{"formula": "substrate-free HfO₂ film with a thickness of 5 cation layers, cut parallel to the (111) plane of the polar Pca21 crystal", "case": "polar c axis, 1×2 supercell, 1 F⁻ adsorbed on the positive surface and as many O replaced by F on the negative surface per 90 Å² cell", "xc": "r2SCAN on r2SCAN+rVV10 geometries", "remark": "not checked against measurements", "energy of the crystal that it was cut from relative to the bulk monoclinic (P21/c) phase [meV per cation]": 61.7, "vacuum level at the polarization's positive face minus that at its negative face [eV]": -0.71}
{"formula": "α-cristobalite SiO₂(101) surface with a single-silanol density of 4.9 nm⁻²", "case": "reaction O-HfCl3* + NH3 → O-HfCl2(NH2)* + HCl (co-reactant's ligand exchange; following O-H* + HfCl4 → O-HfCl3* + HCl; the grafted Hf is bonded to one O and one OH of the surface), 1.63 nm² surface cell", "xc": "r2SCAN+rVV10", "remark": "not checked against measurements", "adsorption energy before reaction (negative if bound) [eV]": -1.25, "reaction energy (from the separated reactants to the separated products) [eV]": 0.90, "reaction energy (from the separated reactants to the separated products, at the best site found) [eV]": 0.82, "reaction energy (from the separated reactants to the adsorbed products, before desorption) [eV]": 0.55, "desorption energy of the gaseous product [eV]": 0.35}
{"formula": "gaseous Mg(allyl)2", "case": "name: bis(allyl)magnesium", "xc": "ωB97M-V//ωB97X-D3(BJ)", "remark": "not checked against measurements", "vertical ionization energy [eV]": 7.72, "adiabatic ionization energy [eV]": 7.22, "adiabatic electron affinity (the anion is rearranged) [eV]": 0.21, "anion vertical detachment energy (the anion is rearranged) [eV]": 1.00}
{"formula": "gas-phase reaction WF6 + cyclo[NHSiH2NHSiH2] → W(NHSiH2NHSiH2F)F5", "case": "second reactant: a molecular model of a silazane ring of two Si; surface modeled: silicon nitride", "xc": "ωB97M-V//ωB97X-D3(BJ)", "remark": "not checked against measurements; a structure keeps a stray imaginary mode", "activation enthalpy at 298 K (from separated reactants, singlet path) [kJ/mol]": -5.1}